| Compound | Symmetry | Theory | Result |
|---|---|---|---|
| HfCu9In2 | R-3m | DFT (r2SCAN) | formation energy -0.06 eV per atom |
| Sr3MgZn3 | Cmcm | DFT (r2SCAN) | elastic constant (C44) 8.0 GPa; elastic constant (C55) 21.0 GPa; elastic constant (C66) 16.9 GPa |
| Fr3NpF6 | C2/m | r2SCAN+U | magnetic moment 0.40 μB per atom |
| Ag₄HfSc₅ | P4/mmm | DFT (r2SCAN) | shear modulus 38.3 GPa; Young's modulus 100 GPa; Poisson ratio 0.31; density 6.74 g/cm³; hydrostatic bulk modulus 86.2 GPa; universal anisotropy index 0.42 |
| Zn₂MgBa | Pnma | DFT (r2SCAN) | states at the Fermi level 0.49 per eV per atom |
| Pd5AgAu6 | Cmmm | DFT (r2SCAN) | bulk modulus 162 GPa |
| AuNi₂FeN | P4/mmm | DFT (r2SCAN) | mean interband ε2 from 800 to 2500 nm 30 |
| ordered SrNi₂Sn₁.₅Ge₀.₅ | P4̄m2 | DFT (r2SCAN) | interband ε2 (0.5 eV) 91; interband ε2 (0.75 eV) 51; interband ε2 (1 eV) 30; interband ε2 (1.25 eV) 23; interband ε2 (1.5 eV) 13; interband ε2 (2 eV) 9.0 |
| Sr2BN2F | Pnma | r2SCAN shifted to the HSE06 gap | refractive index at 589 nm (along a) 1.89; refractive index at 589 nm (along b) 1.80; refractive index at 589 nm (along c) 1.98 |
| V4Ir5Zn | P4/mmm | DFT (r2SCAN) | elastic constant (C11) 491 GPa; elastic constant (C12) 93.8 GPa; elastic constant (C13) 196 GPa; elastic constant (C33) 380 GPa; elastic constant (C44) 144 GPa; elastic constant (C66) 80.3 GPa |
| KCrF4 | Cmcm | hybrid DFT (HSE06) | theoretical band gap 4.98 eV |
| AlPd₆Nb | P4/mmm | DFT (r2SCAN) | unscreened plasma energy of free electrons 2.47 eV; least unscreened plasma energy over polarisations 2.38 eV; sunlight absorbed by an opaque piece 37 %; daylight through a 10 nm film 10 %; width of hyperbolic range 0.00 eV; mean interband ε2 from 800 to 2500 nm 40 |